First-principles data

Sm4Si2O7Te3 (I4_1/amd) / r²SCANh (remark: 4f moments left out) / magnetization M: 0.00 μB per atom
Cd2Ni2SnSbO8 (P2/m) / r2SCAN / magnetization M: 0.00 μB per atom
MgAl2S4 (Cmcm) / r2SCAN / magnetization M: 0.00 μB per atom
VW2Mo2 (C2/m) / r2SCAN / magnetization M: 0.00 μB per atom
Mg2HfTiN4 (R-3m) / PBEsol / magnetization M: 0.00 μB per atom
BaCu2O4 (Fmmm) / r²SCAN+U / magnetization M: 0.00 μB per atom
RbPbF3 (Amm2) / r²SCAN+rVV10 / magnetization M: 0.00 μB per atom
CuHg2GaTe4 (I-42m) / HSE06 / magnetization M: 0.00 μB per atom
Ti9Ge7 (I-42m) / r2SCAN / magnetization M: 0.00 μB per atom
TeO (P4_2/mmc) / HSE06 / magnetization M: 0.00 μB per atom
Rb2SnTe4 (P2_1/m) / r²SCAN+rVV10 / magnetization M: 0.00 μB per atom
Ti3InO (Cmcm) / r2SCAN / magnetization M: 0.00 μB per atom
Sc2RhN (I4mm) / r2SCAN / magnetization M: 0.00 μB per atom
Be2GeS4 (I-42m) / r²SCANh / magnetization M: 0.00 μB per atom
cubic pyrochlore Cd2Re2O7 / r2SCAN / magnetization M: 0.00 μB per atom
Cu3In (P6_3/mmc) / r²SCAN+rVV10 / magnetization M: 0.00 μB per atom
Fe2AlSb3O12 (Cmmm) / r²SCAN+U / magnetization M: 0.00 μB per atom
La2NiBi6 (P-4m2) / r2SCAN / magnetization M: 0.00 μB per atom
Li2ScAg11B4 (P-3m1) / PBEsol / magnetization M: 0.00 μB per atom
Ca2Pd2Zn (Immm) / r2SCAN / magnetization M: 0.00 μB per atom
LaCrOS2 (Pnma) / r2SCAN / magnetization M: 0.60 μB per atom
antiferroelectric PbZrO3 / PBE0 / magnetization M: 0.00 μB per atom
TaS3 (C2/m) / r²SCAN+rVV10 / magnetization M: 0.00 μB per atom
In3S4 (Fd-3m) / r2SCAN / magnetization M: 0.00 μB per atom